At the DFT (r2SCAN) level, GdCdGa [P-62m] shows a G-modulus of 50.7 GPa, a Young modulus of 123 GPa, a transverse contraction ratio of 0.22, a crystallographic density Dx of 8.36 g/cm³, a K of 72.1 GPa and an A^U of 0.20.

According to DFT (r2SCAN), BaMnAgP [P4/nmm] has a largest on-site spin moment (sphere-integrated) of 3.63 μB.